Simulation summary

interstitial H near the interface of Si3N4 on GaN(1-100), 0.0 Å into the GaN from interface 2, bonded to 1 N at charge +1, bonded to 1 Si at charge -1
functional: HSE06
remark: one site in one model; its depth differs with its charge
M_tot (spin) for charge state -1: 0.00 Bohr magnetons
d_min of the H atom (bond to Si, q = -1): 1.498 Å
IAO-based partial atomic charge on H at total charge -1: -0.19 e

gaseous GaC11H31OSi3, the monomer of Ga2(CH2SiMe3)4(OSiMe3)2 (CH2SiMe3 has SMILES C[Si](C)(C)[CH2-]), from the solid, SG P-1, 2 formula units in the primitive cell, packing transferred from the In analogue (hypothetical)
functional: rev-vdW-DF2
permanent electric dipole moment (μ): 1.64 D

4H-SiC (0001) bearing a single OH on each uppermost Si atom, ordered monolayer of the aminosilane C16H37NSi (O-H* + R-SiMe2(NMe2) → O-SiMe2R* + HNMe2, R = dodecyl), 2.04 molecules/nm², 1 per cell
functional: rev-vdW-DF2
remark: this kind of calculation missed its lab check; on the hexagonally stacked one of this polytype's two terraces
monolayer height, measured from the uncoated surface's highest atom to the molecules' highest atom with H omitted: 8.6 Å

m-ZrO2, Li substitutional on Zr, charge -2, spin 1/2, about C1 symmetry, nucleus: Li with 5 O at 1.93 to 2.29 Å, part of the defect, 2.18 Å from the atom with the most spin
functional: HSE06
remark: this charge is never the stable one
smallest-magnitude principal value of the ⁷Li hyperfine tensor: 2.67 MHz
⁷Li principal hyperfine coupling constant of intermediate magnitude: -3.76 MHz
largest-magnitude principal value of the ⁷Li hyperfine tensor: -4.07 MHz

FeSi-type RuSi (P2_13, No. 198), Pt interstitial
functional: HSE06
remark: a lower state may be missing; a charge may not be stable; a further charge may be stable; this method missed its lab check
highest stable charge state: 1 e
lowest stable charge state: -2 e

gaseous Ag(O2CH), name: (formato)silver
functional: G0W0@ωB97X-D3(BJ)//ωB97X-D3(BJ)
remark: not checked against measurements
ionization energy of occupied level 1, counted from the highest, degenerate levels grouped: 9.8 eV
ionization energy of occupied level 2, counted from the highest, degenerate levels grouped: 10.4 eV
ionization energy of occupied level 3, counted from the highest, degenerate levels grouped: 10.6 eV
ionization energy of occupied level 4, counted from the highest, degenerate levels grouped: 12.9 eV
ionization energy of occupied level 5, counted from the highest, degenerate levels grouped: 13.2 eV
ionization energy of occupied level 6, counted from the highest, degenerate levels grouped: 14.4 eV

Pt at the Mo(110)/β-Si3N4(0001) coincidence interface, substituting on the most compressed Mo site, one solute atom per 1.05 nm², matched at 15:2 surface cells, rotated by 19.5°, Si3N4 strained by 3.6% and 1.5%
functional: r2SCAN
remark: not checked against measurements; an idealized interface, with no sites tried inside the Si3N4
segregation energy relative to a substitutional site in bulk Mo (negative = favorable segregation): 0.34 eV

α-cristobalite SiO2(101) with 4.9 single silanols per nm², C atom (in C7H17HfN2O2; bonded to H and 2 O) of the adsorbed product of the step O-Hf(NEtMe)3* + HCOOH → O-Hf(NEtMe)2(O2CH)* + HNEtMe (earlier: Hf(NEtMe)4 binds at O-H and loses NEtMe as HNEtMe), coverage 0.61 per nm²
functional: r²SCAN ΔSCF on r²SCAN+rVV10 geometries
remark: its lab check passed, but had no case like this; the product may have lower forms; less sure, as electrons probably drifted into a level that the hole pulls down
C 1s core ionization energy (relative to the vacuum level of the surface with no adsorbate, calibrated using one experimental peak): 294.40 eV

interstitial hydrogen in amorphous indium hafnium oxide (In:Hf = 5:1), 155-atom model no. 1, EF = E_CBM, chemical potential from ½H2
functional: DD-PBE0
remark: a learned potential made the glass; the activation energy is too high, to judge by measurements on In-Ga-Zn oxides
ΔEf(min) + ΔEm(long-range) for charge state +1: 0.59 eV

α-Al2O3, C–N defect pair (C(O)–N(O)), C1 geometry, q = 0
functional: r2SCAN
length of the defect's N-C bond: 1.565 Å
net integrated spin magnetization: 1 Bohr magnetons

molybdenum at a Σ7 (321)[-111] symmetrical tilt grain boundary in face-centered cubic iridium, substitutional at Ir site, 1.21 solute atoms/nm²
functional: LAK + Landauer transport
remark: the same calculation in r2SCAN missed its lab check on pure metals' clean boundaries; the solute hardly binds there; the solute's site lies off the boundary plane; may not be converged
ΔγGB (specific resistance change from the clean GB): 0.072 fΩ m²
RA: 0.888 fΩ m²
average reflection probability R: 63.6 %
area-normalised Landauer conductance, G/A: 0.7165 ×10¹⁵ S/m²

surface step Si3H8* → SiH3SiH2* + SiH3* on Si-terminated tetragonal MoSi2(112) with a preadsorbed Cl coverage of 8.1 nm⁻², A = 1.24 nm²
functional: harmonic transition-state theory on optB88-vdW//rev-vdW-DF2
remark: the same calculation in rev-vdW-DF2 missed its lab check on clean surfaces' barriers; the surface itself rearranges; the layer rearranges into a higher form than its reference, and a lower one may exist; the layer has a lower arrangement that the search missed; may include a further rebuilding of the surface; DFT didn't follow the whole path
log10 of the reverse rate constant in s⁻¹ at 300 °C, per site at unit coverages: -4.8

the gas-phase dissociation MgCp2(OH2)⁻ (rearranged) → MgCp(OH2)⁻ (as loosely held pieces) + Cp
functional: ωB97M-V//ωB97X-D3(BJ)
remark: not checked against measurements; more diffuse functions might bind the anion more
0 K dissociation energy: 2.44 eV

reaction [Zn(H2O)6]²⁺ + C7H4O3²⁻ ⇌ [Zn(C7H4O3)(H2O)4] + 2 H2O in aqueous solution, ligand, in any protonation state: salicylate
functional: r²SCAN-D4/SMD//B3LYP-D4 with 12 explicit outer waters
remark: the same calculation in ωB97M-V/SMD missed its lab check; the method's mean absolute error on like measurements is 2.9 log units; a structure keeps a stray imaginary mode
decadic logarithm of the complexation constant at 25 °C: 8.9

amorphous HfO2 with a surface OH density of 6.7 nm⁻², reaction O-H* + InMe3 → O-InMe2* + CH4 (first ligand exchange), simulation cell of area 1.19 nm²
functional: HSE06-D3(BJ)//r²SCAN+rVV10
remark: one patch of a glass that a learned potential made
lowest unoccupied eigenvalue of the final-state slab (E_vac = 0, any gas-phase product removed): -1.22 eV

the aqueous cleavage of the B-O bond of BF2-OSi(OH)3 (a cluster model of borosilicate glass) by OH⁻ with N(CH3)4⁺, 3 further explicit waters, etchant at 1 mol/L, its parts already together, associative path
functional: ωB97M-V/C-PCM//B3LYP-D4
remark: this method missed its lab check; no saddle was found, so a constrained structure stands in for it; in ωB97M-V/SMD it lies below a neighboring minimum, so is no barrier from that side
ΔG‡(TS1) relative to separated reactants (B–O formation + 2 H transfers, 25 °C): -36.4 kJ/mol

cubic Y2O3, Ge–Si defect pair (Ge(Y)–Si(Y)), charge 0, on the Y site with 6 O at 2.25 to 2.33 Å and the Y site with 6 O at 2.28 Å, atom: Ge with 3 O at 1.89 to 2.04 Å, part of the defect
functional: r2SCAN
Ge Bader charge q (ground state): 1.27 e

C5H7O2⁻ binding to [Ni(C5H7O2)(H2O)4]⁺ in water to give [Ni(C5H7O2)2(H2O)2] with release of 2 H2O, ligand, in any protonation state: acetylacetonate
functional: ωB97M-V/SMD//B3LYP-D4 with 12 explicit outer waters
remark: this method missed its lab check; the method's mean absolute error on like measurements is 2.5 log units
decadic logarithm of the complexation constant at 25 °C: 7.5
standard reaction free energy ΔG° at 25 °C: -43.1 kJ/mol

Re (P6_3/mmc, No. 194), substitutional Ca dopant
functional: optB86b-vdW on r²SCAN geometries
remark: not checked against measurements; may not be converged with the cell's size
Ca defect formation energy (reference: elemental bulk Ca): 3.78 eV

amorphous In-Ga-O with In:Ga = 1:1, In atom (with a share of the trapped electrons; neighbours O at 2.09, 2.22, 2.30 and 2.34 Å; nearest metal In at 2.80 Å; 4.23 Å from the defect) at interstitial H (charge -1; as a hydroxyl; nearest metals In at 2.5 Å, In at 2.5 Å, In at 2.6 Å, In at 2.8 Å and Ga at 3.0 Å)
functional: HSE06 ΔSCF on r²SCAN geometries
remark: not checked against measurements; a learned potential made the glass; metals trap two of the electrons, and in HSE06 such forms are almost never as stable as charge +1; includes a lasting rearrangement of the glass; without the cell's charged background, about 0.2 eV higher per unit of positive charge
In 3d chemical shift in binding energy, referenced to the average of all In sites in the defect-free film: 0.04 eV

reaction Ru(CH2CHCHCH2)(PhEt)* → Ru(CH2CHCHCH)(PhEt)* + H* on Ru(10-15), PhEt: ethylbenzene
functional: harmonic transition-state theory on rev-vdW-DF2
remark: this method missed its lab check on barriers; an adsorbate's ring lies on the surface, and has nearly left its metal
log10 of the reverse rate constant in s⁻¹ at 300 °C, per site at unit coverages: -6.6

CoCl2 in its bulk form (R-3m), etch reaction CoCl2(s) + 2 N2H4(g) → CoCl2(N2H4)2(g)
functional: ωB97M-V//r²SCAN+rVV10
remark: only r2SCAN+rVV10 has a lab check's verdict; another spin state is close in energy
overall reaction energy per removed atom: -0.12 eV

GaAs(110) with all Ga on-top sites singly occupied by OH and all As on-top sites by H, those unreacted As-H bonds that were held in place (6 per cell) around the step O-H* + MoO2Cl2 → O-MoO2Cl* + HCl, simulation cell of 1.4 nm²
functional: finite-field PBEsol
remark: not checked against measurements; each bond is taken as a local mode
total IR absorption intensity of these bonds' stretches in the step's initial state (E-field along the surface normal): 13 km/mol

Al3Sc (Pm-3m, No. 221), L12 structure, equal triaxial tension
functional: r2SCAN
remark: past the first instability in r2SCAN
stress under hydrostatic tension at 12% mean linear strain: 15.2 GPa
stress under hydrostatic tension at 14% mean linear strain: 15.5 GPa
stress under hydrostatic tension at 16% mean linear strain: 15.5 GPa
stress under hydrostatic tension at 18% mean linear strain: 15.3 GPa
stress under hydrostatic tension at 20% mean linear strain: 14.9 GPa